First-principles data

We ran GGA-PBEsol on Ag7AuAl6 (Amm2) and found that its average distance from Ag to its 10 nearest neighbors is 2.791 Å.